Within PET-OMat-S (machine-learned potential), cubic NbMoRuIr in F-43m (remark: without LO-TO splitting) is found to have a highest phonon wavenumber at q = 0 (without LO–TO splitting) of 171 cm-1.
Within optPBE-vdW, triclinic C12H4I4O2S4 in P-1 (-0.5% biaxial strain in the (100) plane) is found to have an elastic strain energy of 0.173 meV atom⁻¹ and an average in-plane normal stress (+ tensile, − compressive) of -0.142 GPa.
Within PBEsol, orthorhombic Co4V2Si3Ge in Amm2 (remark: doubtful) is found to have a volume per atom of 12.4 Å^3/atom.
rhombohedral ZnNi5 in R32 was studied in r2SCAN, where its volumetric mass density equals 9.149 g/cm^3, its ⟨d_NN⟩ equals 2.467 angstrom, its a equals 4.304 angstrom, its lattice constant c equals 12.18 angstrom and its shortest distance between nickel and a neighbouring atom equals 2.458 angstrom.
Within PBEsol, Pb5SO8 in P21/c (+2% biaxial strain in the (001) plane, other dimensions held) is found to have a ⟨d_NN⟩ of 1.984 angstrom, a shortest S–neighbor distance in the first coordination shell of 1.491 angstrom and a longest S bond length in the first coordination shell of 1.503 angstrom.
orthorhombic ordered Sn0.25Si0.75O2 in Immm (-2.25% uniaxial strain along [100]) was studied in MACE-MPA-0 (machine-learned potential), where its elastic strain energy equals 7.134 meV atom⁻¹ and its uniaxial stress (tension positive) equals -11.14 GPa.
Within EAM (force field), tetragonal Fe5Co2Ni in I4/mmm (+2% biaxial strain in the (001) plane) is found to have an elastic strain energy of 3.802 meV atom⁻¹ and an average in-plane normal stress (+ tensile, − compressive) of 2.706 GPa.
monoclinic Cu2MnSiSSe3 in Cm was studied in PBEsol+SOC, where its magnetic moment per atom equals 0.62 μB per atom.
tetragonal TaPd2Au in I4/mmm was studied in r2SCAN, where its lowest zone-centre optic mode frequency (negative when imaginary) equals 111.1 cm-1.
Within r2SCAN, monoclinic Ag2HgSiS3Se in Cm (remark: without LO-TO splitting) is found to have a highest phonon wavenumber at q = 0 (without LO–TO splitting) of 502 cm-1.
Within TM, Mg2Zn3S2Te3 in R3m is found to have a calculated direct gap E_g,dir of 0.844 eV.
Within PET-MAD-S 1.6 (machine-learned potential), Ag2PdO2 in Immm (-2% biaxial strain in the (010) plane) (remark: without LO-TO splitting) is found to have a highest phonon wavenumber at q = 0 (without LO–TO splitting) of 513 cm-1.
orthorhombic VNO2F6 in Cmmm (at 2 GPa) was studied in DD-r2SCANH, where its calculated electronic band gap equals 7.48 eV.
tetragonal HfZrGeO6 in I4mm was studied in optB88-vdW, where its D(E) averaged from about 0.2 eV below to about 0.2 eV above E_F equals 0.061 states/eV per atom.
tetragonal BaLuTe2H in P4/mmm was studied in HSE06, where its volume per atom equals 30.0 Å^3/atom.
orthorhombic Ti2CuAl in Pmmm (+3% biaxial strain in the (001) plane) was studied in TPSS, where its calculated electronic band gap equals 0.00 eV.
In4PSb3 in R3m (-0.75% uniaxial strain along [0001]) was studied in PET-OMat-S (machine-learned potential), where its volume per atom equals 33.8 Å^3/atom.
monoclinic PbGe3SSe3 in Cm was studied in PET-OMat-S (machine-learned potential), where its volume per atom equals 25.1 Å^3/atom.
Within HSE06, Bi2SbTe4 in Imma is found to have a ΔH_f of -0.13 eV per atom.
orthorhombic Pb2GeO4 in Pnma (on the lattice of Pb2SiO4) was studied in r2SCAN (remark: doubtful), where its electron band mass equals 0.49 m_0.
trigonal CsK2Cl3 in P-3m1 was studied in r2SCAN, where its ΔH_f equals -2.21 eV per atom.
tetragonal Ag4InSn2Sb in I4/mmm was studied in r2SCAN, where its volumetric mass density equals 7.954 g/cm^3, its ⟨d_NN⟩ equals 2.848 angstrom, its a equals 5.743 angstrom, its lattice constant c equals 11.46 angstrom and its average nearest-neighbor distance at the 6-coordinate Ag site equals 2.870 angstrom.
orthorhombic ZrTaN2 in Pmma (on the lattice of TaNbN2) was studied in HSE06, where its D(E) averaged from about 0.2 eV below to about 0.2 eV above E_F equals 0.274 states/eV per atom.
Within SevenNet-l3i5 (machine-learned potential), tetragonal Ni5SnP in P4/mmm is found to have a C44 of 60.45 GPa, a ν_VRH of 0.356, a longitudinal wave velocity of the polycrystalline aggregate of 5.511 km/s, an aggregate shear-wave velocity V_S of 2.605 km/s and a θ_D from elastic constants of 376.3 K.